Computed values

HISS predicts that W substituting for Mo (next to 4 Mo and 4 Nb) in Nb7Mo5 (Cmmm) (1 in 10) has a density of electronic states g(E) within roughly 0.4 eV on either side of the Fermi level of 0.694 states/eV per atom. HSE predicts that a Zr-on-Sr substitution in beta-strontium disilicide (1 of 10 replaced) has a density of electronic states g(E) within roughly 0.4 eV on either side of the Fermi level of 0.244 states/eV per atom. BEEF-vdW gives a neutral Al antisite on the Co site in CoCuAl2 (Fm-3m) (32-atom simulation cell) a density of electronic states g(E) within roughly 0.4 eV on either side of the Fermi level of 0.421 states/eV per atom. HSE gives a (101) surface slab of Hf2Ni2Ga (approximately 12 Å thick, indexed in the ordered unit cell, with Co on the outermost Ni sites) a vacuum work function of 3.54 eV. PET-OMat-S (machine-learned potential) gives a (110)-oriented surface of Sc2IrAl (P4/mmm) (slab thickness = 7.0 Å) a γ_surf of 1.36 J m-2. HISS gives α-hafnium diantimonide a computed E_gap of 0.00 eV. r²SCAN predicts that Sc2TiNbGe2 (P-4m2) has a density of electronic states g(E) within roughly 0.4 eV on either side of the Fermi level of 0.680 states/eV per atom. r²SCAN predicts that 8H-zinc sulfide (P63mc) has a unit-cell edge length a of 3.811 Å and a lattice parameter c of 24.91 Å. In experiments on it, a = 3.82, c = 24.96 Å (8H). r2SCAN+rVV10 predicts that a (001)-oriented surface of Sn2Se3 (tin sesquiselenide) (Pnma) (slab thickness = 21.4 Å) has an E_vac − E_CBM of 4.73 eV. HSE gives a Si-on-Ga substitution (site 1 of 3) in La2Pd3InGa4 (C222) (1 of 12 replaced) a density of electronic states g(E) within roughly 0.4 eV on either side of the Fermi level of 0.440 states/eV per atom. r²SCAN predicts that Rb2ZrBr5Cl (I4mm) has a ΔHf of -2.04 eV/atom. r²SCAN predicts that CoPtNi2 (I-4m2) has a unit-cell edge length a of 3.635 Å and a lattice parameter c of 7.241 Å.